## Cu2HgGeS2Te2 (C2, no. 5)
r²SCAN results
lattice constant a: 12.53 Å
b: 5.838 Å
unit-cell parameter c: 5.847 Å
theoretical density: 6.225 g/cc
⟨dNN⟩: 2.405 Å
β angle of the conventional unit cell: 116.1 degrees

## Mo3Rh2Co (P-6m2), at 8 GPa
r²SCAN results
lattice constant a: 2.705 Å
unit-cell parameter c: 12.96 Å
theoretical density: 11.18 g/cc
⟨dNN⟩: 2.644 Å
shortest Rh–neighbor distance in the first coordination shell: 2.703 Å
longest Rh bond length in the first coordination shell: 2.708 Å

## BaCaSb (P4/nmm, no. 129)
PBEsol results
lattice constant a: 4.929 Å
unit-cell parameter c: 8.796 Å
theoretical density: 4.650 g/cc
⟨dNN⟩: 3.324 Å

## KInO2 (P-3m1, no. 164)
r²SCAN results
lattice constant a: 3.281 Å
unit-cell parameter c: 6.322 Å
theoretical density: 5.239 g/cc
⟨dNN⟩: 2.356 Å

## ordered AlP0.8Sb0.2 (I-4, no. 82), biaxially strained by -4.5% in the (001) plane
r²SCAN results
lattice constant a: 8.459 Å
unit-cell parameter c: 5.842 Å
theoretical density: 3.023 g/cc
⟨dNN⟩: 2.359 Å
shortest Sb–neighbor distance in the first coordination shell: 2.587 Å
longest Sb bond length in the first coordination shell: 2.587 Å

## CuSnBi (F-43m, no. 216), under 1.5 GPa
r²SCAN results
lattice constant a: 6.580 Å
theoretical density: 9.120 g/cc
⟨dNN⟩: 2.849 Å
shortest Cu–neighbor distance in the first coordination shell: 2.849 Å
longest Cu bond length in the first coordination shell: 2.849 Å
relative volume change: -2.087 %

## In3N2 (C2/m, no. 12)
rVV10 results
lattice constant a: 5.971 Å
b: 3.450 Å
unit-cell parameter c: 8.153 Å
theoretical density: 7.594 g/cc
⟨dNN⟩: 2.409 Å
In–neighbour distance averaged over the 3 closest atoms: 2.410 Å

## Sc3CoPt2 (P4/mmm, no. 123)
PBEsol results
lattice constant a: 3.209 Å
unit-cell parameter c: 9.599 Å
theoretical density: 9.811 g/cc
⟨dNN⟩: 2.759 Å
Pt–neighbour distance averaged over the 8 closest atoms: 2.806 Å